Within HSE06, interstitial Ta in zinc-blende GaAs in F-43m (charge +1, spin 1, about C3v symmetry, nucleus: Ga with 4 As at 2.38 to 2.55 Å and 1 Ta at 2.69 Å, 2.69 Å from the atom with the most spin, mean of 3 alike) is found to have a spin-up minus spin-down electron count in the atom's Voronoi cell of 0.045 electrons, a site-projected net spin of s character (PAW sphere) of -0.004 electrons, a N_p↑ − N_p↓ in the atom's PAW sphere of 0.001 electrons and a N_d↑ − N_d↓ in the atom's PAW sphere of 0.030 electrons.

Within r2SCAN on r2SCAN+rVV10 geometries, a surface Si atom (bonded to 3 N, and to C of the adsorbate; 0.3 Å below the adsorbate-free surface's top heavy atom) beside reacted Pt(MeCp)Me3 (split into C9H15Pt (on N and Si) and H (on N)) on bare β-Si3N4(0001) (coverage 0.67 per nm²) (remark: the surface is metastable, as it has a lower form; other products may be lower) is found to have a Bader charge on Si in the ground state of 3.01 e and a net Bader charge of the core-ionized silicon atom, core-hole charge included of 2.72 e.

An O atom (neighbours Ga at 1.88 Å (which has 4 O), Zn at 2.01 Å (4 O), Zn at 2.03 Å (4 O), Zn at 2.03 Å (4 O)) in amorphous Ga-Zn oxide (Ga:Zn = 2:1) (defect-free, quenched sample 4) was studied in r2SCAN (remark: not checked against measurements; a learned potential made the glass), where its O 1s BE shift (initial state only) vs. mean O BE of the defect-free film equals 0.41 eV.

interstitial H near the interface of HfO2 on GaN(0001) (4.6 Å into the amorphous HfO2 from interface 2, the N face, (000-1), of GaN against HfO2, bonded to 1 O at charge +1, bonded to 3 Hf at charge -1) was studied in r2SCAN (remark: one site in one model; the same calculation in HSE06 missed its lab check), where its thermodynamic charge transition level ε(+1/-1) referenced to the GaN valence band maximum equals 2.18 eV.

The (Mg_Ga + F_O) complex in beta-Ga2O3 (spin-1/2 center with net charge +1 and roughly C1 symmetry, on the oxygen site surrounded by 3 Ga at 1.91 Å on average and the gallium site surrounded by 6 O at 2.00 Å on average) was studied in DD-PBE0 on HSE06 geometries, where its total net spin on fluorine atoms equals 0.00 electrons, its total net spin on gallium atoms equals -0.01 electrons, its total net spin on magnesium atoms equals 0.00 electrons and its total net spin on oxygen atoms equals 1.02 electrons.

Within optB88-vdW on rev-vdW-DF2 geometries, an ordered monolayer of the thiol C12H10S (R-SH → RS* + H*, R = biphenyl-4-yl, H* on a surface anion) on bare GaN(10-10) (2.43 molecules per nm², 2 per cell) (remark: this kind of calculation missed its lab check; such changes were mostly too negative) is found to have a work function shift relative to the uncoated surface, from the vacuum potential step in the absence of band bending of -0.76 eV.

The [0001] step on the (10-10) surface of Co in P6_3/mmc, hexagonal (vicinal surface: (6-1-50), unreconstructed, step height: one layer, terrace width: 13.5 Å, terrace termination: short d_12, edge termination: lowest PBEsol energy, min. CN: 7 (Co)) was studied in PBEsol (remark: such dipoles came out smaller than the few measured ones), where its electric dipole moment of one repeat length of step (positive for work function change ΔΦ < 0) equals 0.190 D.

A surface O atom (bonded to Si, and to Sb of the adsorbate; 0.3 Å below the adsorbate-free surface's top heavy atom) beside the adsorbed product of the step O-SbCl2* + H → O-SbCl* + HCl (earlier: SbCl3 binds at O-H and loses Cl as HCl) on α-cristobalite SiO2(101) surface with 4.9 single silanol groups per nm² (coverage 0.61 × 10¹⁴ cm⁻²) was studied in r2SCAN on r2SCAN+rVV10 geometries (remark: the product may have lower forms; less sure, as electrons probably drifted into a level that the hole pulls down), where its net Bader charge of the core-ionized oxygen atom, core-hole charge included equals -0.85 e.